Computed values

[EAM (force field)] rhombohedral PtAu8Ag6 (space group R-3): compression modulus = 134 GPa
[r²SCAN] cubic CrMn2Ni (space group Fm-3m) (remark: doubtful): compression modulus = 134 GPa
[GGA-PBEsol] rhombohedral ordered SrSi0.5Ge0.5H6 (space group R-3m): compression modulus = 46 GPa
[PET-MAD-S 1.6 (machine-learned potential)] hexagonal Pd2Bi (space group P-62m): compression modulus = 111 GPa
[r²SCAN] hexagonal ordered Ba0.5Ca0.5As (space group P-6m2): compression modulus = 42 GPa
[GGA-PBEsol] Hf3Ti3CoSb2 (space group P-62m): compression modulus = 132 GPa
[GGA-PBEsol] tetragonal VNiGa2 (space group P4/mmm): compression modulus = 173 GPa
[r²SCAN] monoclinic RbNaCuP (space group P2_1/m): compression modulus = 19 GPa
[MACE-MPA-0 (machine-learned potential)] rhombohedral HfZr2MoC4 (space group R3m): compression modulus = 291 GPa
[PET-OMAD-S (machine-learned potential)] monoclinic La3BiTe2 (space group C2/m) (remark: doubtful: this method may have relaxed the cell to another structure than the given one): compression modulus = 54 GPa
[GGA-PBEsol] monoclinic Sn5Ge7 (space group Cm): compression modulus = 54 GPa
[PET-OMAD-S (machine-learned potential)] monoclinic MgZn3Cd2S2Se4 (space group Cm): compression modulus = 58 GPa
[r²SCAN] rhombohedral MgCo4Ga3 (space group R-3m): compression modulus = 177 GPa
[GGA-PBEsol] orthorhombic Rb2GeClI2Br (space group Immm): compression modulus = 17 GPa
[MACE-MPA-0 (machine-learned potential)] orthorhombic Ti2ZnO (space group Cmcm): compression modulus = 149 GPa
[MACE-MPA-0 (machine-learned potential)] Ag3TeSe4 (space group Pmn21): compression modulus = 29 GPa
[GGA-PBEsol] hexagonal Cr4AuGeC2 (space group P-6m2): compression modulus = 222 GPa
[Stillinger-Weber (force field)] rhombohedral ordered Cd0.6Zn0.4Se0.2Te0.8 (space group R3m): compression modulus = 49 GPa
[r²SCAN] Ag2In4AsPTe4 (space group C222): compression modulus = 48 GPa
[PET-OMat-S (machine-learned potential)] Cd10S2Te3Se5 (space group Pm): compression modulus = 42 GPa
[PET-OMat-S (machine-learned potential)] rhombohedral Zr2W2C3 (space group R-3m): compression modulus = 246 GPa
[GGA-PBEsol] rhombohedral Sc2O3 (space group R-3c): compression modulus = 187 GPa; vs experiment: Sc2O3 (Ia-3): bulk modulus 154 GPa
[PET-OMat-S (machine-learned potential)] monoclinic AlIn3Ga2Te6 (space group Cm): compression modulus = 37 GPa
[GGA-PBEsol] tetragonal La5Au (space group P4/mmm): compression modulus = 34 GPa
[PET-OMat-S (machine-learned potential)] tetragonal Ag8P (space group I4/mmm): compression modulus = 87 GPa
[r²SCAN] orthorhombic BaGeAsP (space group I2_12_12_1): compression modulus = 47 GPa
[GGA-PBEsol] orthorhombic ordered Co2WSi1.5Ge0.5 (space group Amm2): compression modulus = 233 GPa
[MACE-MPA-0 (machine-learned potential)] monoclinic YLuGe2O7 (space group C2): compression modulus = 126 GPa
[PET-OMat-S (machine-learned potential)] monoclinic Co2Ni3Al2 (space group C2/m): compression modulus = 171 GPa
[r²SCAN] tetragonal ordered Pd3PtZn0.5Cd1.5 (space group I4mm): compression modulus = 160 GPa
[MACE-MPA-0 (machine-learned potential)] tetragonal Ta2Mo (space group P4/mmm): compression modulus = 247 GPa
[MACE-MPA-0 (machine-learned potential)] RbZnP (space group P-6m2): compression modulus = 36 GPa